First-principles data

The (110) surface of Ag7Cu in P4/mmm (6.1 Å film) was studied in HSE06 (remark: doubtful), where its electronic DOS in a window of about ±0.2 eV centered on the Fermi energy equals 0.282 states/eV per atom.